Calculated properties

| compound | space group | system | method | remark | result |
|---|---|---|---|---|---|
| zircon (O4SiZr) | - | Ce_Zr | DD-RSH-CAM | this charge state isn't settled | nearest-neighbour Ce–O distance, charge state -1 2.31 Å; displacement of Ce from the lattice site in charge state -1 0.00 Å |
| ordered Hf0.5Zr0.5O2 | P-1, no. 2 | Ce_Zr, ordered phase of the alloy | r2SCAN | this charge state isn't settled | nearest-neighbour Ce–O distance, charge state +2 2.14 Å; displacement of Ce from the lattice site in charge state +2 0.21 Å; nearest-neighbour Ce–O distance, charge state +1 2.14 Å; displacement of Ce from the lattice site in charge state +1 0.07 Å |